Simulation summary

According to r2SCAN meta-GGA, a substitutional beryllium dopant in diamond-cubic Ge (using measured cell parameters, net charge -2) (remark: such values missed their lab check; one k-point can split like atoms by about 0.3 eV) has an average change in germanium 2p binding energy from its perfect-crystal value for 4 atoms 2.2 Å from the defect center (initial-state approximation) of -0.94 eV, an average change in germanium 2p binding energy from its perfect-crystal value for 9 atoms 3.9 Å from the defect center (initial-state approximation) of -0.47 eV and an average change in germanium 2p binding energy from its perfect-crystal value for 3 atoms 4.0 Å from the defect center (initial-state approximation) of -0.48 eV.
At the r2SCAN meta-GGA level, a vacant oxygen site in hexagonal GeO2 (defect charge of 0) (remark: such values missed their lab check) shows a Ge 2p initial-state CLS (binding-energy scale, perfect-crystal reference) of one atom at a distance of 3.5 Å from the defect centre of 0.05 eV, a Ge 2p initial-state CLS (binding-energy scale, perfect-crystal reference) of one atom at a distance of 3.6 Å from the defect centre of 0.01 eV, an O 1s initial-state CLS (binding-energy scale, perfect-crystal reference) of one atom at a distance of 3.6 Å from the defect centre of 0.00 eV, an O 1s initial-state CLS (binding-energy scale, perfect-crystal reference) of one atom at a distance of 5.2 Å from the defect centre of 0.09 eV and an O 1s initial-state CLS (binding-energy scale, perfect-crystal reference) of one atom at a distance of 5.4 Å from the defect centre of -0.08 eV.
At the r2SCAN meta-GGA level, a tin substitutional on germanium in zinc-blende SiGe (ordered alloy, q = 0) (remark: such values missed their lab check; metastable, as the same atoms form a lower defect; one k-point can split like atoms by about 0.3 eV) shows an average change in germanium 2p binding energy from its perfect-crystal value for 11 atoms 4.0 Å from the defect center (initial-state approximation) of -0.01 eV.